Computed values

formula	symmetry	theory	remark	compression modulus [GPa]
Mn₂O₄V	C2/m	MACE-MPA-0 (machine-learned potential)	not the ground state	148
InK₂O₄Tl	P2/m	MACE-MPA-0+D3(BJ) (machine-learned potential)	-	81
Sn2AsS	R-3m	DFT (PBEsol)	-	67
AlGa₃N₃P	P3m1	PET-OMat-S (machine-learned potential)	-	128